Computed values

compound  space group  system  functional  remark  result
6-layer stack of BN in Ab Bc Ab Bc Ca Bc stacking  -  sites lettered from the bottom, anions in capitals  LDA  not checked against measurements  average electrostatic potential at the atoms of layer 2 relative to those of layer 1 (layers numbered from the bottom) 157.6 mV; average electrostatic potential at the atoms of layer 3 relative to those of layer 2 (layers numbered from the bottom) -136.8 mV; average electrostatic potential at the atoms of layer 4 relative to those of layer 3 (layers numbered from the bottom) 142.6 mV; average electrostatic potential at the atoms of layer 5 relative to those of layer 4 (layers numbered from the bottom) 141.7 mV; average electrostatic potential at the atoms of layer 6 relative to those of layer 5 (layers numbered from the bottom) -157.6 mV
TS2 for the aqueous HCl cleavage of the Hf-N bond in the HfF3-NHHf(OH)3 cluster modelling an oxidized Hf nitride surface  -  3 further explicit waters, etchant at 1 mol/L, its parts already together, a path on which the metal first binds the new group; at this point: Hf-N breaks  ωB97M-V/SMD//B3LYP-D4  -  Wiberg bond index of the Hf–N bond to the leaving group 0.06; IAO atomic charge at the Hf centre 1.81 e; net atomic charge of the leaving N from IAO population analysis -0.97 e
(110)-oriented SrTiO3/SrHfO3 perovskite superlattice  -  2 and 2 cation planes in turn, stress-free, space group Pc, pseudocubic axes a ≤ b  PBEsol on r²SCAN+rVV10 geometries  this method missed its lab check  high-frequency dielectric constant along a 5.15; optical dielectric constant along the b axis 5.15; optical permittivity ε_∞ along c 4.88
GaN (gallium nitride)  -  nitrogen–manganese defect pair (N(i)–Mn(Ga)), charge +1, spin 2, about Cs symmetry, nucleus: Mn with 5 N at 1.83 to 2.03 Å, part of the defect and with the most spin  PBEsol on HSE06 geometries  transition-metal guests' couplings missed their lab check; a state with opposed spins is lower; not HSE06's ground state; the orbital term is left out, and may be large  ⁵⁵Mn Fermi contact parameter -63.1 MHz; ⁵⁵Mn dipolar HFC constant (A∥ − A_iso)/2 -19.8 MHz
alpha-gallium(III) oxide  R-3c, no. 167  zinc substitutional on gallium (Zn(Ga)), charge +1, 2 unpaired electrons  HSE06  -  Zn–O distance (5th nearest O atom) 2.08 Å; k_stretch(Zn–O) for the 5th nearest O 2.6 eV/Å²; Zn–O distance (6th nearest O atom) 2.32 Å; k_stretch(Zn–O) for the 6th nearest O -1.0 eV/Å²
sapphire (aluminum oxide)  -  osmium substitutional on aluminum (Os(Al)), charge +3, spin 1, about C1 symmetry, nucleus: O with 1 Os at 1.83 Å and 3 Al at 1.93 to 2.17 Å, 1.83 Å from the atom with the most spin  r²SCAN on HSE06 geometries  the sign means little, as η is near 1  C_Q(¹⁷O) -2.66 MHz
gallium zinc oxide (amorphous, 2 Ga per 1 Zn)  -  Ga atom (bonded to 5 O at 1.87 to 2.03 Å), defect-free, quenched sample 7  LAK on r²SCAN geometries  such values missed their lab check; a learned potential made the glass  C_Q (e²qQ/h) of ⁷¹Ga 28.1 MHz
(2×1)-reconstructed Si(100) surface with one Si–OH and one Si–H per dimer, all Si–OH on the same side of the row  -  O atom (in a molecule with no bond to the surface; bonded to C and Si; accepting 2 H bonds from O) of intact adsorbed SiMe3(OEt), coverage 0.85 per nm²  HSE06 ΔSCF on r²SCAN+rVV10 geometries  its lab check passed, but had no case like this; the surface is metastable, as it has a lower form  E_B(O 1s) (adsorbate-free surface E_vac = 0, calibrated to one experimental line) 537.46 eV
amorphous multicomponent oxide with In, Ga and Zn cations in a mole ratio of 1:3:2  -  O atom (of those within 4 Å) whose 1s level changes most at an O vacancy holding one H (charge -1; with two electrons trapped on metals)  r2SCAN  such values missed their lab check; a learned potential made the glass; some sites may ionize in a larger cell; some sites aren't minima in HSE06; some sites include a lasting rearrangement of the glass; most sites are probably less stable than at charge +1  26-site mean of the magnitude of C_Q = eQV_zz/h for O-17 4.19 MHz; smallest absolute ¹⁷O quadrupole coupling constant C_Q among 26 sites 2.04 MHz; max abs(C_Q) of ¹⁷O over 26 sites 6.31 MHz; ¹⁷O C_Q magnitude std. dev. (1σ, 26 sites) 1.14 MHz; mean abs(C_Q) of ¹⁷O bonded to 2 Ga and 1 Zn (7 sites) 4.87 MHz; mean abs(C_Q) of ¹⁷O bonded to 1 Ga and 2 Zn (3 sites) 5.14 MHz
atomic Cl adsorbed on Si-terminated Mo3Si(110) precovered with 14.8 F per nm²  -  1.35 nm² cell  rev-vdW-DF2  this method missed its lab check on clean surfaces; the surface itself rearranges; the layer has a lower arrangement that the search missed; may include a further rebuilding of the surface  adsorbate binding energy (negative = attractive) -3.23 eV
indium gallium oxide (amorphous, 1 In per 5 Ga)  -  Ga atom (bonded to 5 O; 3.62 Å from the defect) at an O vacancy holding one H (charge -1; as H on metal; the missing O was bonded to 1 In and 2 Ga; nearest metals Ga at 1.3 Å, Ga at 2.0 Å, In at 2.2 Å, Ga at 3.5 Å and Ga at 3.6 Å)  HSE06 on r²SCAN geometries  such values missed their lab check; a learned potential made the glass; metals trap two of the electrons, and in HSE06 such forms are almost never as stable as charge +1  C_Q (e²qQ/h) of ⁷¹Ga 13.7 MHz
F-terminated monoclinic HfO2(001) (7.6 bridging F/nm²)  -  C atom (bonded to 3 H and N; one of 6 alike) of intact adsorbed HfCp(NMe2)3, coverage 0.95 per nm²  r²SCAN ΔSCF on r²SCAN+rVV10 geometries  not checked against measurements; one of several forms of this termination; the surface is metastable, as it has a lower form  C 1s core-level shift (CLS) from the C site with 3 H and one N as bonded neighbors in gas-phase Hf(C5H5)(NMe2)3 -0.07 eV; C 1s XPS binding energy shift due to initial-state effects, relative to C attached to 3 H and N in HfCp(NMe2)3 precursor vapor 0.92 eV; final-state term of ΔE_B(C 1s) relative to C bonded to 3 H and N in gaseous Hf(C5H5)(NMe2)3 -0.99 eV
indium gallium oxide (amorphous, 1 In per 1 Ga)  -  In atom (bonded to 5 O; 3.86 Å from the defect) at interstitial H (charge -1; as H on metal; nearest metals Ga at 1.7 Å, In at 1.8 Å, Ga at 2.7 Å, In at 3.1 Å and Ga at 3.3 Å)  LAK on r²SCAN geometries  such values missed their lab check, which had only other elements; a learned potential made the glass; usually not the lowest form at this charge; includes a lasting rearrangement of the glass  ¹¹⁵In NMR quadrupolar coupling parameter C_Q 323 MHz
gaseous TaCl4(SMe)  -  name: tetrachloro(methanethiolato)tantalum  binary-encounter-Bethe (BEB) theory on G0W0 levels//ωB97X-D3(BJ)  not checked against measurements  total electron-impact ionization cross section Q_ion(10 eV) 0.000622 Å²; total electron-impact ionization cross section Q_ion(12 eV) 0.674 Å²; total electron-impact ionization cross section Q_ion(15 eV) 3.86 Å²; total electron-impact ionization cross section Q_ion(20 eV) 10.2 Å²; total electron-impact ionization cross section Q_ion(30 eV) 18.3 Å²; total electron-impact ionization cross section Q_ion(50 eV) 24.3 Å²
W adatom on pseudomorphic 2 ML Ag/Mo(110)  -  -  r²SCAN+rVV10  not checked against measurements; a lower route may have been missed; the adatom is metastable, as it's lower once it enters or rearranges the surface; it may sink or react before it hops; the added element's arrangement is assumed  E_a for exchange with a surface atom 0.707 eV
InGaZnO4 in the amorphous phase  -  Ga atom (with a share of the trapped electrons; neighbours O at 1.83, 1.86 and 1.87 Å; nearest metal In at 2.75 Å; 1.43 Å from the defect) at an O vacancy with one H 4.0 Å away (charge -1; as H on metal; the missing O was bonded to 1 In, 1 Ga and 1 Zn; the metals nearest to the vacant site are Ga at 1.4 Å, In at 1.7 Å, Zn at 2.2 Å, Zn at 3.3 Å and In at 3.5 Å)  r2SCAN  not checked against measurements; a learned potential made the glass; metals trap two of the electrons, and in HSE06 such forms are almost never as stable as charge +1; without the cell's charged background, about 0.2 eV higher per unit of positive charge; with the core hole its sign may differ  Ga 1s binding energy shift in the initial-state approximation, relative to the Ga mean in the pristine film 0.04 eV; initial-state contribution to the Ga 1s binding energy shift, referenced to the same atom with no defect present 0.49 eV
slab model of the monoclinic ZrO2 (-111) surface (P21/c, free-standing, 6 cation layers)  -  bare, doped with 1 N for O and 1 F for O per 44 Å² cell, dopants in the outermost cation layer  r²SCAN+rVV10  not checked against measurements  N doping energy relative to HF and NH3 as reactants and H2O as product 0.957 eV per N; change in the vacuum level difference across the slab relative to the undoped slab (surface closer to the dopants minus surface farther away) -0.31 eV
CuI + H2O2 → Cu(OOH) + HI (gas-phase protonolysis)  -  -  collision-limit rate theory on PBE0-D3(BJ)//ωB97X-D3(BJ)  the same calculation in ωB97M-V missed its lab check on rates; no saddle was found, and the real rate may be far lower  log10 k_∞ at 100 °C (upper limit, k_∞ in cm³ molecule⁻¹ s⁻¹) -31.9; log10 k_∞ at 200 °C (upper limit, k_∞ in cm³ molecule⁻¹ s⁻¹) -27.0; log10 k_∞ at 300 °C (upper limit, k_∞ in cm³ molecule⁻¹ s⁻¹) -23.8; log10 k_∞ at 400 °C (upper limit, k_∞ in cm³ molecule⁻¹ s⁻¹) -21.5
GaAs (gallium arsenide)  -  bismuth substitutional on gallium (Bi(Ga)), in its lowest form at each charge  HSE06  -  E_f(strained) − E_f(unstrained) for q = +2 at E_F = E_VBM, hydrostatic ΔV/V_0 = -1.5% 141 meV; E_f(strained) − E_f(unstrained) for q = +2 at E_F = E_VBM, hydrostatic ΔV/V_0 = +1.5% -135 meV; formation energy at -2% (001) biaxial strain relative to the unstrained crystal, charge state +2, Fermi level at the valence band maximum 375 meV; formation energy at +2% (001) biaxial strain relative to the unstrained crystal, charge state +2, Fermi level at the valence band maximum 64 meV; change in defect formation energy at -1% strain under uniaxial stress along [110], charge state +2, Fermi level at the VBM 170 meV; change in defect formation energy at +1% strain under uniaxial stress along [110], charge state +2, Fermi level at the VBM 16 meV
α-Ga2O3 (R-3c) with Sb on 6.25% of the Ga sites (2.6×10²¹ cm⁻³)  -  periodic array of neutral dopants, at the undoped r2SCAN lattice, no spin-orbit coupling  TASK on r²SCAN geometries  not checked against measurements; one dopant per cell can't show mixed charge states  number of free carriers each dopant contributes to the host bands 0.00
bare θ-TaN(0001), ending in Ta  -  Cl atom (in Cl2Mo; bonded to Mo) of reacted MoCl5 (split into Cl2Mo (on Ta) and 3 × Cl (on Ta)), coverage 1.12 per nm²  PBEsol ΔSCF on r²SCAN+rVV10 geometries  not checked against measurements; the surface is metastable, as it has a lower form; other products may be lower  Cl 2p3/2 binding energy shift relative to Cl bonded to H in gas-phase HCl (work function of the adsorbate-free surface added) -4.23 eV
trimethylindium (TMI) on pristine IrO2(110)  -  coverage 0.83 per nm², reacted: split into InCH3 (on Ir and O), CH3 (on O) and CH3 (on Ir), 2 In-C bonds opened  r²SCAN+rVV10  distant slab atoms move, so it may depend on the cell's size; the thin slab distorts  adsorption energy contribution from nonlocal vdW correlation -0.58 eV
amorphous In-Ga-Zn oxide (In:Ga:Zn = 3:2:1)  -  O atom (bonded to 2 In and 1 Ga; 2.48 Å from the defect) at an O vacancy holding two H (charge 0; as two H on metals; the missing O was bonded to 3 In and 1 Ga; nearest metals In at 2.1 Å, Ga at 2.2 Å, In at 2.4 Å, In at 2.4 Å and Ga at 3.7 Å)  r2SCAN  not checked against measurements; a learned potential made the glass; with the core hole its sign may differ  O 1s binding energy shift in the initial-state approximation, relative to the O mean in the pristine film -0.62 eV; initial-state contribution to the O 1s binding energy shift, referenced to the same atom with no defect present 0.01 eV
β-Si3N4  P63/m  Hf on Si's site next to a vacancy of N, charge 0, spin 1/2, on the N site with 3 Si at a mean 1.73 Å, about Cs symmetry, nucleus: N with 3 Si at 1.73 to 1.74 Å, 5.29 Å from the atom with the most spin, mean of 2 alike  r²SCAN on HSE06 geometries  in a test radical the isotropic part was over 25% off the all-electron value  ¹⁴N isotropic hyperfine coupling constant 1.82 MHz; ¹⁴N dipolar HFCC A_dip (A∥ = A_iso + 2A_dip) 0.18 MHz
V_O–2H complex near the interface of m-HfO2(001) on a-SiO2  -  0.7 Å into the monoclinic HfO2 from interface 1  HSE06  one site in one model  total spin magnetic moment (q = -1) 1 μ_B; largest atomic Hirshfeld spin population, on Hf, charge state -1 0.38 μ_B
gaseous Al(vinyl)Cl  -  name: chloro(vinyl)aluminium  binary-encounter-Bethe (BEB) theory on Hartree-Fock orbitals with an ωB97M-V threshold  this method missed its lab check  maximum total electron-impact ionization cross section 11.3 Å²
otherwise clean Ge(001)-2×1  -  reaction NH2* → NH* + H* (decomposition of an adsorbed fragment; the group's H moves to a surface Ge atom that is two bonds from its site, and its N atom bonds to a surface Ge atom that is bonded to its site) at neighbouring atoms of two dimers in one row (Ge-NH2 and Ge-H), 2.56 nm² cell  RPBE//r²SCAN+rVV10  not checked against measurements; a state with two lone dangling bonds may have a lower, spin-polarized form; its electronic state is in doubt  ΔE_rxn 1.32 eV
H transfer to the surface (SiH3Cl* → SiH2Cl* + H*) on the Si-terminated CoSi2(111) slab with a preadsorbed Cl layer of 9.9 atoms nm⁻²  -  1.12 nm² cell  RPBE//rev-vdW-DF2  the surface itself rearranges; the layer has a lower arrangement that the search missed; the layer rearranges into a higher form than its reference, and a lower one may exist; may include a further rebuilding of the surface; DFT didn't follow the whole path; the reactant is unbound in this method, so this means little  E_TS − E_IS, with the adsorbed reactant as initial state 2.18 eV
attack of two HF on the B–O bond of BF2-OSi(OH)3 (borosilicate glass cluster model) in water  -  3 further explicit waters, etchant at 1 mol/L, its parts already together, associative path  LC-ωPBE-D3(BJ)/SMD//B3LYP-D4  this method missed its lab check  G_rel of the reactant complex (RC) at 25 °C, with the infinitely separated reactants set to zero 21.1 kJ mol⁻¹; free energy of activation from the separated reactants to the first transition state at 25 °C (B–F bond formation with 3 hydrogen transfers) 20.4 kJ mol⁻¹; relative free energy ΔG of the adduct IM1 at 25 °C (separated reactants taken as zero) -36.6 kJ mol⁻¹; free energy of intermediate 2 (an adduct) with respect to the isolated reactants at 25 °C -22.0 kJ mol⁻¹; Gibbs free energy of the product complex relative to the separated reactants at 25 °C -54.8 kJ mol⁻¹
Mo-site V in amorphous MoN  -  mean over sites  RPBE on r²SCAN geometries  not checked against measurements; a learned potential made the glass  formation energy of the substitutional atom, bulk V and Mo references -1.10 eV
initially bare ZrN(100), after replacing 7.2 N per nm² by 2 O each  -  removal of one surface atom as Zr(g), 0.84 nm² cell  r²SCAN+rVV10  not checked against measurements; a rebuilt layer, which a real surface needn't reach; an upper bound  E_removal (easiest site found, any ligands from the surface) 7.73 eV
non-polar orthorhombic (Pbcn) HfO2 with Sc on 3.12% of the cation sites and V on 3.12% of the cation sites  -  stress-free, one quasi-random Hf30ScVO64 cell  r²SCAN+rVV10  -  CN_eff(Sc) 5.9; average first-shell bond length of Sc 2.103 Å; CN_eff(Hf) 5.8; average first-shell bond length of Hf 2.078 Å; CN_eff(V) 4.9; average first-shell bond length of V 1.848 Å